Simulation summary

crystal & symmetry & case & functional & calculated E_gap [eV] \\
\hline
CdSnSSe & P4/mmm, #123 & at 3 GPa & DFT-PBE & 0.00 \\